Simulation summary

Crystal & Space group & System & Functional & Density of states within about 0.4 eV of the Fermi level [states/eV per atom] \\
\hline
ruthenium cobalt nickel silicide (Ru2CoNiSi8) & P4mm & at a pressure of 12 GPa & GGA-PBE & 0.379 \\